DFT results

- the aqueous cleavage of the B-O bond of B(OH)F-OSi(OH)3 (a cluster model of borosilicate glass) by H2PO4⁻, 3 further explicit waters, etchant at 1 mol/L, associative path: r²SCAN-D4/SMD//B3LYP-D4 (remark: this method missed its lab check; the change with temperature is unreliable) log10 of the Eyring rate per bond in s⁻¹ (80 °C, 1 mol/L of etchant) 7.2, log10 of the Eyring rate per bond in s⁻¹ (160 °C, 1 mol/L of etchant) 8.3
- cleavage of the Si-C bond in SiF3-CF3 by aqueous HF2⁻, a cluster model for as-deposited and plasma-treated low-k dielectrics, microsolvated by 3 extra waters, 1 mol/L etchant, associative route: r²SCAN-D4/SMD//B3LYP-D4 (remark: this method missed its lab check; the change with temperature is unreliable) log10 of the Eyring rate per bond in s⁻¹ (80 °C, 1 mol/L of etchant) -2.4
- NH3-mediated oxidation of the Si-H linkage of cluster Si(GeH3)3-H (SiGe model) by H2O2 in H2O, microsolvated by 3 additional waters, 1 M etchant with its components preassociated, oxidation via a stepwise route: PBE0-D3(BJ)/SMD//B3LYP-D4 (remark: this method missed its lab check; the change with temperature is unreliable) log10 of the Eyring rate per bond in s⁻¹ (80 °C, 1 mol/L of preassociated etchant) -4.0
- acid hydrolysis of the Mo–O bond in the MoO3 cluster model MoO2(OH)-OMoO2OH by aqueous H3O⁺, with 6 extra water molecules treated explicitly, 1 mol L⁻¹ etchant, via hydrolysis: ωB97M-V/C-PCM//B3LYP-D4 (remark: this method missed its lab check; the change with temperature is unreliable; the metal has fewer neighbors than in many solids, so may react far more easily than its film; the metal may hold too few waters; ωB97M-V's barriers on metals are below measured ones; forms with a further bridge, which can be much lower, were left out) log10 of the Eyring rate per bond in s⁻¹ (80 °C, 1 mol/L of etchant) 5.9, log10 of the Eyring rate per bond in s⁻¹ (160 °C, 1 mol/L of etchant) 7.2
- aqueous oxidation of the Ge-Ge bond of Ge(OGeH3)3-GeH3 (a cluster model of germanium under its native oxide) by peracetic acid, stepwise oxidative pathway, 1 M etchant, 3 added explicit waters: PBE0-D3(BJ)/SMD//B3LYP-D4 (remark: this method missed its lab check; the change with temperature is unreliable; B3LYP-D4 and ωB97M-V disagree, so the saddle may be misplaced; ωB97M-V's barriers for Ge and SiGe are far above those from measured etch rates) log10 of the Eyring rate per bond in s⁻¹ (80 °C, 1 mol/L of etchant) -2.4
- the aqueous oxidation of the In-As bond of In(OH)2(H2O)-AsH2 (a cluster model of InAs) by H2O2 with H3O⁺, 3 further explicit waters, etchant at 1 mol/L, its parts already together, multistep oxidation: LC-ωPBE-D3(BJ)/SMD//B3LYP-D4 (remark: this method missed its lab check; the change with temperature is unreliable; B3LYP-D4 and ωB97M-V disagree, so the saddle may be misplaced; the metal has fewer neighbors than in many solids, so may react far more easily than its film; the metal may hold too few waters; ωB97M-V's barriers on metals are below measured ones) log10 of the Eyring rate per bond in s⁻¹ (80 °C, 1 mol/L of preassociated etchant) -5.0
- aqueous oxidation of the Ge-Ge bond of Ge(OGeH3)(GeH3)2-GeH3 (a cluster model of germanium under its native oxide) by H2O2, one-step oxidation, [etchant] = 1 M, 3 extra explicit H2O: PBE0-D3(BJ)/SMD//B3LYP-D4 (remark: this method missed its lab check; the change with temperature is unreliable; ωB97M-V's barriers for Ge and SiGe are far above those from measured etch rates) log10 of the Eyring rate per bond in s⁻¹ (80 °C, 1 mol/L of etchant) -9.5
- aqueous H3PO4 cleavage of the B-N bond of the B(NH2)(OH)-NHB(NH2)2 cluster, a model of boron nitride, microsolvated by 3 extra waters, 1 mol/L etchant, associative route: LC-ωPBE-D3(BJ)/SMD//B3LYP-D4 (remark: this method missed its lab check; the change with temperature is unreliable; probably overstates the barrier, as another protonated group would leave first) log10 of the Eyring rate per bond in s⁻¹ (80 °C, 1 mol/L of etchant) 4.8, log10 of the Eyring rate per bond in s⁻¹ (160 °C, 1 mol/L of etchant) 6.3
- aqueous scission of the Si-Si bond in SiHF-Si by HF together with H3O⁺ on the edge of a 10-atom silicon cage terminated with H, a cluster model of Si (100), 3 additional explicit water molecules, 1 M preassociated etchant, associative pathway: LC-ωPBE-D3(BJ)/SMD//B3LYP-D4 (remark: this method missed its lab check; the change with temperature is unreliable; B3LYP-D4 and ωB97M-V disagree, so the saddle may be misplaced) log10 of the Eyring rate per bond in s⁻¹ (80 °C, 1 mol/L of preassociated etchant) -6.3
- cleavage of the Si–O bond by HF in water for the SiF3-OSi(OH)3 cluster model of SiO2, microsolvated by 4 extra waters, 1 mol/L etchant, associative route: LC-ωPBE-D3(BJ)/SMD//B3LYP-D4 (remark: this method missed its lab check; the change with temperature is unreliable) log10 of the Eyring rate per bond in s⁻¹ (80 °C, 1 mol/L of etchant) 7.1
- aqueous Ge-O scission with HF2⁻ as the etching species (Ge(OGeH3)(OH)2-OGeH3 cluster for GeO2), microsolvated by 3 extra waters, 1 mol/L etchant, associative route: ωB97M-V/C-PCM//B3LYP-D4 (remark: this method missed its lab check; the change with temperature is unreliable) log10 of the Eyring rate per bond in s⁻¹ (80 °C, 1 mol/L of etchant) 7.0
- aqueous cleavage of the Ge-Si bond of Ge(OH)-Si at a corner of a ten-atom cage cut from silicon and capped with H, as on a (111) face, with Si elsewhere (a cluster model of SiGe) by HF, extra explicit H2O: 3, etchant: 1 mol/L, pathway: direct, no adduct: ωB97M-V/C-PCM//B3LYP-D4 (remark: this method missed its lab check; the change with temperature is unreliable; ωB97M-V's barriers for Ge and SiGe are far above those from measured etch rates) log10 of the Eyring rate per bond in s⁻¹ (80 °C, 1 mol/L of etchant) -12.3